Simulation summary

Task: estimate the transition-state theory on ωB97M-V//r2SCAN+rVV10 result for H2 adsorbed on a full inhibitor layer of hexamethyldisilazane (bound by SiMe3(NHSiMe3) + H* → SiC3H9* + SiC3H11N; 2.8 per nm²) on amorphous SiO2 with 4.1 OH per nm² (1.45 nm² cell) (remark: r2SCAN+rVV10 missed its lab check on layers' densities and losses; one patch of a glass that a learned potential made; the slab has a lower form).
Answer: log10 of the rate constant for non-dissociative desorption in s⁻¹ at 150 °C 11.8, log10 of the rate constant for non-dissociative desorption in s⁻¹ at 250 °C 11.7, log10 of the rate constant for non-dissociative desorption in s⁻¹ at 350 °C 11.6 and log10 of the rate constant for non-dissociative desorption in s⁻¹ at 450 °C 11.5

Q: What does r2SCAN+rVV10//rev-vdW-DF2 give for SiH₂Cl on Si-terminated tetragonal MoSi₂(112) with 19.4 preadsorbed Mo atoms per nm² (surface cell area 1.24 nm²) (remark: the same calculation in rev-vdW-DF2 missed its lab check on clean surfaces; an adsorbed state may be short-lived)?
A: The formation energy relative to SiH₄(g), HCl(g) and H₂(g) is -3.56 eV.

Q: What does rev-vdW-DF2//r2SCAN+rVV10 give for the reaction HfCl4 → HfCl3* + Cl* at a full inhibitor layer of aniline (bound by aniline → C6H6N* + H*; 4.5 per nm²), less one molecule per cell, on pristine C54-TiSi₂(001) (1.57 nm² supercell) (remark: not checked against measurements; from a constrained structure, not a true saddle; the inhibitors move aside, over an unknown barrier; the slab has a lower form; the top may be a constrained point on the way into the layer)?
A: The energy of the transition state with respect to the separated reactants is 0.05 eV and the increase in TS energy caused by the inhibitor, relative to the uninhibited surface, each at its best site is 3.27 eV.

Task: estimate the ωB97M-V/SMD//B3LYP-D4 result for the second transition state in the aqueous cleavage of the Si-Ge bond of SiH2(GeH3)-GeH3 (a cluster model of SiGe) by water (helped by H3PO4) (3 further explicit waters, etchant at 1 mol/L, direct path with no adduct; at this point: 3 H transfers).
Answer: Si(central)–Ge(leaving) Wiberg index 0.06, IAO charge on the central Si atom 0.79 e and IAO partial charge of the leaving germanium atom -0.29 e